Simulation summary

At the hybrid DFT (HSE06) level, the (100) surface of Co2Pt in C2/m (3.9 Å film) (remark: doubtful: it includes the strain energy of another functional's geometry) shows a surface formation energy of 1.7 J/m².
At the hybrid DFT (HSE06) level, the (11-20) TiV$_3$C$_2$P$_2$ surface in P3m1 (7.6-Å-thick slab) (remark: doubtful: it includes the strain energy of another functional's geometry) shows a surface formation energy of 2.7 J/m².
According to DFT (LDA), the (110) InGaAsSb surface in P4mm (10.8-Å-thick slab) has a surface formation energy of 0.3 J/m².
According to PET-OMat-S (machine-learned potential), the (110) surface of Fe5Sb4 in I4/m (13.1 Å film) has a surface formation energy of 0.4 J/m².
According to DFT (r2SCAN), the (11-20) theta-TaN surface in P-6m2 (8.8-Å-thick slab) has a surface formation energy of 3.5 J/m².
According to DFT (r2SCAN), the (100) Sb$_5$Se$_5$S$_2$ surface in C2/m (19.7-Å-thick slab) (remark: doubtful: it includes the strain energy of another functional's geometry) has a surface formation energy of 0.3 J/m².
According to hybrid DFT (HSE06), the (001) KNaZnSe$_2$ surface in C2/c (10.8-Å-thick slab) has a surface formation energy of 0.3 J/m².
At the PET-OMAD-S (machine-learned potential) level, the (11-20) YSc$_2$Pd$_4$Zn surface in R-3m (4.6-Å-thick slab) shows a surface formation energy of 1.1 J/m².